DFT results

According to r2SCAN meta-GGA, Sr2Pd3P3 (Immm) has a plasma energy ħω_p of 3.09 eV, an RMS Fermi velocity of 5.22 ×10⁵ m/s, a λ × ρ_0 of 28.2 ×10⁻¹⁶ Ω m², a lowest plasma frequency ω_p of 1.86 eV, a Drude plasma energy (maximum over directions) of 3.70 eV and a ρ × λ (best axis) of 21.0 ×10⁻¹⁶ Ω m². At the r²SCAN+rVV10 level, Cs₂CePm₂Se₆ (C2/m, monoclinic) shows a formation enthalpy of -1.97 eV/atom. According to r2SCAN meta-GGA, Sr3GaAl (Pmmn) has an avg. Bader charge (Sr) of 0.94 e, an avg. Bader charge (Ga) of -2.14 e and an avg. Bader charge (Al) of -0.68 e. At the r2SCAN meta-GGA level, Gd₆OsO₁₂ (R3̄, rhombohedral) shows a Gd 5d electron count per atom (filled states) of 1.2, a band center ε_5d − E_VBM of occupied Gd states of -3.24 eV, a Gd 4f electron count per atom (filled states) of 7.1, a band center ε_4f − E_VBM of occupied Gd states of -2.96 eV, an Os 5d electron count per atom (filled states) of 5.0 and a band center ε_5d − E_VBM of occupied Os states of -5.08 eV. According to r2SCAN meta-GGA, V3NiIr2Ga2Al (Amm2) has a ρλ product along the least favorable axis of 58.5 ×10⁻¹⁶ Ω m². At the HSE06 hybrid DFT level, Na2ReF6 (P42/mnm) shows a theoretical bandgap of 4.05 eV. According to r2SCAN meta-GGA, Y₆Rh₅Pt (Cmmm, orthorhombic) has an average volume per atom of 20.1 Å3/atom. According to r2SCAN meta-GGA, TiNbCu₄ (Immm, orthorhombic) has an average QTAIM atomic volume of Ti of 10.2 Å³, an average QTAIM atomic volume of Nb of 14.6 Å³ and an average QTAIM atomic volume of Cu of 13.7 Å³. At the r2SCAN meta-GGA level, lithium nitridoferrate(II) (P1̄, triclinic) shows an E above hull of 103 meV/atom, an E_coh per atom of 3.32 eV/atom and a crystal density of 2.21 g/cm3. According to r2SCAN meta-GGA, Hf₂TiNi₂Pd₂As₄ (Pm, monoclinic) has an average volume per atom of 16.4 Å3/atom. At the r2SCAN meta-GGA level, TaNbIr2Sn2 (Pm) shows a shortest Ta–Ir bond length of 2.67 Å, a shortest Ir–Sn bond length of 2.68 Å and a shortest Nb–Ir bond length of 2.69 Å. According to r²SCAN+rVV10, SrCu₂Bi₂ (P2₁/m, monoclinic) has an Im ε_inter at ħω = 3 eV of 16 and an Im ε_inter at ħω = 5 eV of 7.2.